DFT (LDA) run on Al2MnV(110) slab in #216, 8.3-Å-thick slab (remark: doubtful) finished: total magnetic moment per atom = 0.22 μB per atom
MS-PBEl run on TaNb2 in I4/mmm, (001) surface, 9.8 Å film (remark: doubtful: it includes the strain energy of another functional's geometry) finished: surface energy per unit area = 2.41 J m⁻²
PET-OMat-S (machine-learned potential) run on AlBaCu2 in #194 finished: volume = 23.1 Å^3/atom
hybrid DFT (HSE06) run on La2SSeTe4, neutral selenium-site vacancy in a sheet, 32 atoms/cell (remark: doubtful) finished: WF = 4.57 eV
DFT (PBEsol) run on CrN3TiZr in #107, neutral chromium antisite on the zirconium site, 30-atom cell, chemical potentials of the pure elements finished: formation energy E_f = 2.67 eV
r2SCAN+rVV10 run on Al5Cu2Ir2Ni in #38 (remark: doubtful: it includes the strain energy of another functional's geometry) finished: enthalpy of formation = -0.63 eV/atom
MACE-MPA-0 (machine-learned potential) run on Hf3Pd5(110) slab in #123, 9.6-Å-thick slab finished: surface energy per unit area = 1.35 J m⁻²
evGW@r2SCAN run on B6P5As in Cm finished: computed largest eigenvalue gap in the neighborhood of the Fermi level = 1.901 eV, computed energy separation between the highest filled and lowest empty states = 1.901 eV